Computed values

Formula & System & Method & Remark & Result \\
\hline
wurtzite GaN & vacancy–sulfur defect pair ($\mathrm{V_{N}}$–$\mathrm{S_{N}}$), μ$_{tot}$(q = +2) = 0 μB, μ$_{tot}$(q = +1) = 1 μB & r²SCAN & the pair isn't bound at some charges; such energies were too low in their lab check & E$_{abs}$ for electron photoemission to the conduction band from q = +1 (vertical) 1.33 eV; vertical emission energy for recombination of a valence band hole with the defect in charge state +1 1.03 eV \\
zircon (ZrSiO$_4$) & interstitial hydrogen atom ($\mathrm{H_{i}}$), μ$_{tot}$(q = +1) = 0 μB, μ$_{tot}$(q = 0) = 1 μB & r²SCAN & one charge is never the lowest (negative U); such energies were too low in their lab check & E$_{abs}$ for electron photoemission to the conduction band from q = 0 (vertical) 0.83 eV; vertical emission energy for recombination of a valence band hole with the defect in charge state 0 4.41 eV \\